Zn3Ni4Sb2O12 (C2/c) by r²SCAN+U -> 3d orbital population per Zn atom (occupied states) 9.9, zinc 3d band centre (filled states only, valence band top at zero) -5.52 eV, 3d orbital population per Ni atom (occupied states) 8.2, nickel 3d band centre (filled states only, valence band top at zero) -3.07 eV, 5s orbital population per Sb atom (occupied states) 0.7, antimony 5s band centre (filled states only, valence band top at zero) -9.57 eV
CsRb2AgF4 (Cmcm, no. 63) by DFT (r2SCAN) -> 5p orbital population per Cs atom (occupied states) 5.9, cesium 5p band centre (filled states only, valence band top at zero) -6.57 eV, 4p orbital population per Rb atom (occupied states) 6.0, rubidium 4p band centre (filled states only, valence band top at zero) -8.57 eV, 4d orbital population per Ag atom (occupied states) 9.9, silver 4d band centre (filled states only, valence band top at zero) -1.03 eV
BaCu2Ge (Pmmn, no. 59) by DFT (r2SCAN) -> unscreened free-carrier plasma energy ħω_p 3.08 eV, smallest principal Drude plasma energy ħω_p 1.65 eV, lowest plasmon frequency 10.93 eV, absorptance averaged over the solar spectrum in the opaque limit 50 %, T_lum (film thickness 10 nm) 33 %, width of the energy range where the principal components of Re ε differ in sign 0.13 eV
Ba2ZnAl4Si3 (P-4m2, no. 115) by DFT (r2SCAN) -> CIELAB lightness L* 79, CIE a* 0.00, b* value 1, CIELAB chroma 1
L12 trinickel aluminide by DFT (r2SCAN) -> Ni 3d partial density of states at the Fermi level per eV per Ni atom 0.54, Al 3p partial density of states at the Fermi level per eV per Al atom 0.12
Na3VOS3 (Pnma, no. 62) by DFT (r2SCAN) -> average Bader volume per Na atom 9.4 Å3, average Bader volume per V atom 9.2 Å3, average Bader volume per O atom 18.4 Å3, average Bader volume per S atom 37.4 Å3
RbTl2In3F12 (R-3m, no. 166) by DFT (r2SCAN) -> energy offset between the first and second valence bands 0.01 eV
CuScSe2 (P2/m, no. 10) by DFT (r2SCAN) -> conduction-band effective mass 0.47 m0
YbFe2O4 (C2/m) by r²SCAN+U -> ħω_p 1.49 eV, Fermi velocity vF (rms) 1.11 ×10⁵ m/s, electrical resistivity times electron MFP 40.1 ×10⁻¹⁶ Ω m², smallest principal plasma frequency 0.19 eV, largest principal value of ωp 2.54 eV, electrical resistivity times electron mean free path (ρ·λ) for transport along the best axis 15.5 ×10⁻¹⁶ Ω m²
Hf6MnIn2 (P-62m, no. 189) by DFT (r2SCAN) -> density of states at the Fermi level with spin-orbit coupling 0.62 per eV per atom
FrBrF4 (Immm, no. 71) by DFT (r2SCAN) -> conduction-band effective mass 4.30 m0
RbZnBr3 (Cmc2_1, no. 36) by r²SCAN+rVV10 -> conduction-band effective mass 0.35 m0
Sr2GeF8 (C2/m, no. 12) by DFT (r2SCAN) -> average QTAIM charge of Sr 1.74 e, average QTAIM charge of Ge 2.82 e, average QTAIM charge of F -0.79 e
PbHf(AsO4)2 (C2/m) by r²SCAN shifted to the HSE06 gap + spin-orbit coupling -> refractive index at 589 nm for light polarized along b 1.86, index of refraction at 13° to the a-axis for a wavelength of 589 nm 1.91, principal refractive index at 589 nm (axis inclined 12° to c) 1.94
AcRhSnO6 (P-31c, no. 163) by DFT (r2SCAN) -> total magnetic moment per atom 0.2 μB/atom
PbIn2Br2Cl2 (C2/m, no. 12) by r²SCAN+rVV10 -> unsigned quadrupole coupling constant (QCC) of Cl 10.2 MHz, highest nuclear quadrupole resonance frequency of chlorine 5.32 MHz
Cd2SiF8 (C2/m, no. 12) by DFT (r2SCAN) -> formation energy per atom -2.9 eV atom⁻¹
RbFe(SO4)2 (P-3) by r²SCAN+U -> electron density-of-states effective mass 14 m0, conduction band effective density of states Nc at 300 K 1.2e+21 per cm³, ΔE to next CB (same spin) 0.01 eV, hole effective mass mp* 6.8 m0, mh* (DOS) 6.9 m0, effective density of states in the valence band at 300 K 4.6e+20 per cm³
Ba5Ta2O9(O2) (C2/c) by hybrid DFT (HSE06) -> calculated bandgap energy 4.7 eV
HfNi4Ga3 (P4/mmm, no. 123) by DFT (r2SCAN) -> ε″ (interband, 0.5 eV) 34, ε″ (interband, 0.75 eV) 35, ε″ (interband, 1 eV) 24, ε″ (interband, 1.25 eV) 20, ε″ (interband, 1.5 eV) 17, ε″ (interband, 2 eV) 14
C10H14Cl4 (P2_1, no. 4) by r²SCAN+rVV10 -> electron density-of-states effective mass 6.7 m0, conduction band effective density of states Nc at 300 K 4.4e+20 per cm³, energy of the next conduction band above the lowest one 0.00 eV, hole effective mass mp* 33 m0, mh* (DOS) 22 m0, effective density of states in the valence band at 300 K 2.6e+21 per cm³
Ag2PdF8 (C2/m, no. 12) by DFT (r2SCAN) -> average Bader volume per Ag atom 15.2 Å3, average Bader volume per Pd atom 10.5 Å3, average Bader volume per F atom 13.4 Å3
Sr5N2Se2 (C2/m, no. 12) by r²SCAN+rVV10 -> rigidity modulus 23.6 GPa, modulus of elasticity 61.1 GPa, lateral contraction ratio ν 0.29, density ρ 4.42 g/cm3, bulk modulus (K) 46.9 GPa, universal anisotropic index 2.1
C8H7O9Tb (P-1, no. 2) by r²SCAN+rVV10 shifted to the HSE06 gap -> refractive index n (λ → ∞) 1.68, electronic dielectric constant 2.83, refractive index at a wavelength of 589 nm 1.70, birefringence Δn at long wavelengths 0.116, birefringence at 589 nm 0.123, V-number 56